Computed values

| crystal | symmetry | theory | result |
|---|---|---|---|
| ordered GaSe0.5S0.5 | P-3m1 | r²SCAN+D4 | E_exfol 15.1 meV/Å²; ionisation energy of a free-standing layer 6.246 eV; net sheet magnetisation of a free-standing layer 0 μB per nm²; calculated difference between the minimum direct gap and the fundamental band gap of the freestanding monolayer 0.19 eV; calculated ΔE_g (free-standing 1L − bulk) 0.90 eV |
| HfHS | R-3m | r²SCAN+rVV10 | E_exfol 21.6 meV/Å² |
| CrNb3Se10 | Cm | r²SCAN+rVV10 | E_exfol 23.9 meV/Å²; exfoliation energy without dispersion correction 5.82 meV/Å² |
| InGeTe3 | P-31m | r²SCAN+rVV10 | E_exfol 16.9 meV/Å²; ionisation energy of a free-standing layer 5.539 eV; net sheet magnetisation of a free-standing layer 0 μB per nm²; calculated difference between the minimum direct gap and the fundamental band gap of the freestanding monolayer 0.00 eV; calculated ΔE_g (free-standing 1L − bulk) 0.59 eV |
| 2H-tantalum diselenide | - | r²SCAN+rVV10 | E_exfol 22.1 meV/Å²; exfoliation energy without dispersion correction 4.69 meV/Å² |
| Ni3Si2O5(OH)4 | P31m | r²SCAN+U+rVV10 | E_exfol 38.07 meV/Å² |
| FeZrCl6 | P-31c | r²SCAN+rVV10 | E_exfol 12.2 meV/Å² |
| PSe | Pbcn | r²SCAN+D4 | E_exfol 19.8 meV/Å²; exfoliation energy without dispersion correction 7.85 meV/Å² |